Q: What does ωB97X-D3(BJ) give for gaseous Co(vtms)(CO)2(NO)⁻ (doublet, anion of: dicarbonyl(nitrosyl)(vinyltrimethylsilane)cobalt)?
A: The smallest C-Co-vtms angle is 103 degrees, the largest C-Co-vtms angle is 122 degrees and the N-Co-vtms angle is 105 degrees.